DFT results

1. Mn2Sn3O8 (C2/m): r²SCAN+U shifted to the HSE06 gap static refractive index n(0) 1.90, electronic contribution to the dielectric constant 3.62, refractive index n (λ = 589 nm) 1.95, zero-frequency electronic birefringence Δn(0) 0.052, Δn at 589 nm 0.054, photon energy hν at the 1 per micron onset of direct absorption 3.22 eV
2. C$_{16}$H$_{12}$N$_6$Pd (P2$_1$/c): r²SCAN+rVV10 shifted to the HSE06 gap static refractive index n(0) 1.94, electronic contribution to the dielectric constant 3.77, refractive index n (λ = 589 nm) 2.03, zero-frequency electronic birefringence Δn(0) 0.447, Δn at 589 nm 0.532, ν$_d$ 13
3. Mg10PtBi4 (I4/m): r²SCAN+rVV10 shifted to the HSE06 gap static refractive index n(0) 4.29, electronic contribution to the dielectric constant 18.4, refractive index n (λ = 589 nm) 4.11, zero-frequency electronic birefringence Δn(0) 0.008, Δn at 589 nm 0.190, photon energy hν at the 1 per micron onset of direct absorption 0.82 eV
4. Ru$_4$O$_3$F$_9$ (P1): r²SCAN shifted to the HSE06 gap static refractive index n(0) 3.03, electronic contribution to the dielectric constant 9.17, refractive index n (λ = 589 nm) 3.30, zero-frequency electronic birefringence Δn(0) 1.211, Δn at 589 nm 0.732, photon energy hν at the 1 per micron onset of direct absorption 1.36 eV
5. C$_{24}$H$_{26}$N$_2$O$_2$Si$_2$ (P$\bar{1}$): r²SCAN+rVV10 shifted to the HSE06 gap static refractive index n(0) 1.82, electronic contribution to the dielectric constant 3.30, refractive index n (λ = 589 nm) 1.93, zero-frequency electronic birefringence Δn(0) 0.518, Δn at 589 nm 0.737, photon energy hν at the 1 per micron onset of direct absorption 3.36 eV
6. VKOCl$_4$ (C2): r²SCAN+rVV10 shifted to the HSE06 gap static refractive index n(0) 2.03, electronic contribution to the dielectric constant 4.11, refractive index n (λ = 589 nm) 2.20, zero-frequency electronic birefringence Δn(0) 0.215, Δn at 589 nm 0.411, photon energy hν at the 1 per micron onset of direct absorption 2.58 eV
7. C15H24Cl2FeN24O8 (R3): r²SCAN+rVV10 shifted to the HSE06 gap static refractive index n(0) 1.69, electronic contribution to the dielectric constant 2.87, refractive index n (λ = 589 nm) 1.72, zero-frequency electronic birefringence Δn(0) 0.008, Δn at 589 nm 0.005, ν$_d$ 35
8. C$_{16}$H$_{11}$NO$_2$ (P$\bar{1}$): r²SCAN+rVV10 shifted to the HSE06 gap static refractive index n(0) 1.91, electronic contribution to the dielectric constant 3.64, refractive index n (λ = 589 nm) 2.01, zero-frequency electronic birefringence Δn(0) 0.492, Δn at 589 nm 0.611, ν$_d$ 11
9. LaSrPSe (R3m): r²SCAN+rVV10 shifted to the HSE06 gap static refractive index n(0) 2.71, electronic contribution to the dielectric constant 7.33, refractive index n (λ = 589 nm) 3.37, zero-frequency electronic birefringence Δn(0) 0.101, Δn at 589 nm 0.014, photon energy hν at the 1 per micron onset of direct absorption 1.86 eV
10. LaBi3Te6 (P21/m): r²SCAN shifted to the HSE06 gap with spin–orbit coupling static refractive index n(0) 4.53, electronic contribution to the dielectric constant 20.5, refractive index n (λ = 589 nm) 4.27, zero-frequency electronic birefringence Δn(0) 0.510, Δn at 589 nm 0.200, photon energy hν at the 1 per micron onset of direct absorption 0.47 eV
11. ordered ZnTe$_{0.2}$Se$_{0.8}$ (R3m): r²SCAN shifted to the HSE06 gap static refractive index n(0) 2.54, electronic contribution to the dielectric constant 6.45, refractive index n (λ = 589 nm) 2.74, zero-frequency electronic birefringence Δn(0) 0.003, Δn at 589 nm 0.079, photon energy hν at the 1 per micron onset of direct absorption 2.21 eV
12. SnCo$_4$S$_8$ (F$\bar{4}$3m): r²SCAN shifted to the HSE06 gap static refractive index n(0) 3.52, electronic contribution to the dielectric constant 12.4, refractive index n (λ = 589 nm) 4.03, photon energy hν at the 1 per micron onset of direct absorption 1.45 eV, theoretical absorption onset relative to the band gap 0.02 eV, photon energy hν at the 10 per micron onset of direct absorption 1.66 eV
13. YCe$_2$Rb$_3$S$_6$ (C2/m): r²SCAN+rVV10 shifted to the HSE06 gap static refractive index n(0) 1.99, electronic contribution to the dielectric constant 3.98, refractive index n (λ = 589 nm) 2.05, zero-frequency electronic birefringence Δn(0) 0.084, Δn at 589 nm 0.099, ν$_d$ 23
14. BaB$_2$Se$_4$ (Cc): r²SCAN+rVV10 shifted to the HSE06 gap static refractive index n(0) 2.36, electronic contribution to the dielectric constant 5.58, refractive index n (λ = 589 nm) 2.49, zero-frequency electronic birefringence Δn(0) 0.130, Δn at 589 nm 0.144, ν$_d$ 13
15. Al$_2$PbSe$_2$S$_2$ (Cccm): r²SCAN shifted to the HSE06 gap with spin–orbit coupling static refractive index n(0) 2.64, electronic contribution to the dielectric constant 6.97, refractive index n (λ = 589 nm) 2.93, zero-frequency electronic birefringence Δn(0) 0.164, Δn at 589 nm 0.318, photon energy hν at the 1 per micron onset of direct absorption 2.56 eV
16. MnTaO4 (P2/c): r²SCAN+U shifted to the HSE06 gap static refractive index n(0) 2.30, electronic contribution to the dielectric constant 5.27, refractive index n (λ = 589 nm) 2.47, zero-frequency electronic birefringence Δn(0) 0.220, Δn at 589 nm 0.281, photon energy hν at the 1 per micron onset of direct absorption 2.28 eV
17. BiAuSrBa (F$\bar{4}$3m): r²SCAN+rVV10 shifted to the HSE06 gap static refractive index n(0) 4.34, electronic contribution to the dielectric constant 18.9, refractive index n (λ = 589 nm) 3.48, photon energy hν at the 1 per micron onset of direct absorption 1.16 eV, theoretical absorption onset relative to the band gap 0.46 eV, photon energy hν at the 10 per micron onset of direct absorption 1.18 eV
18. Cd2BeO3 (Cmc21): r²SCAN shifted to the HSE06 gap static refractive index n(0) 2.03, electronic contribution to the dielectric constant 4.13, refractive index n (λ = 589 nm) 2.16, zero-frequency electronic birefringence Δn(0) 0.011, Δn at 589 nm 0.023, photon energy hν at the 1 per micron onset of direct absorption 2.44 eV
19. Pm$_2$CePN$_5$ (I4/mcm): r²SCAN shifted to the HSE06 gap static refractive index n(0) 3.32, electronic contribution to the dielectric constant 11.1, refractive index n (λ = 589 nm) 2.34, zero-frequency electronic birefringence Δn(0) 0.092, Δn at 589 nm 0.001, photon energy hν at the 1 per micron onset of direct absorption 1.17 eV
20. C$_8$H$_{12}$Cl$_2$CuN$_6$ (P2$_1$/c): r²SCAN+rVV10 shifted to the HSE06 gap static refractive index n(0) 1.65, electronic contribution to the dielectric constant 2.73, refractive index n (λ = 589 nm) 1.67, zero-frequency electronic birefringence Δn(0) 0.160, Δn at 589 nm 0.172, ν$_d$ 42
21. NpPdBaO$_6$ (P$\bar{3}$1c): r²SCAN shifted to the HSE06 gap static refractive index n(0) 2.20, electronic contribution to the dielectric constant 4.85, refractive index n (λ = 589 nm) 2.31, zero-frequency electronic birefringence Δn(0) 0.207, Δn at 589 nm 0.254, ν$_d$ 13
22. CsBePO$_4$ (caesium beryllium phosphate) (Pnma): r²SCAN shifted to the HSE06 gap static refractive index n(0) 1.61, electronic contribution to the dielectric constant 2.60, refractive index n (λ = 589 nm) 1.62, zero-frequency electronic birefringence Δn(0) 0.009, Δn at 589 nm 0.009, ν$_d$ 82
23. AuZnF$_6$ (R$\bar{3}$): r²SCAN shifted to the HSE06 gap static refractive index n(0) 1.94, electronic contribution to the dielectric constant 3.78, refractive index n (λ = 589 nm) 2.15, zero-frequency electronic birefringence Δn(0) 0.140, Δn at 589 nm 0.321, photon energy hν at the 1 per micron onset of direct absorption 2.39 eV
24. C11H18N8O3 (Pmn21): r²SCAN+rVV10 shifted to the HSE06 gap static refractive index n(0) 1.65, electronic contribution to the dielectric constant 2.73, refractive index n (λ = 589 nm) 1.68, zero-frequency electronic birefringence Δn(0) 0.167, Δn at 589 nm 0.181, ν$_d$ 37